Computed values

We ran DFT-r2SCAN on Cu₃Se₃Sr in No. 148 and found that its shear modulus is 21 GPa and its Young's modulus is 55 GPa.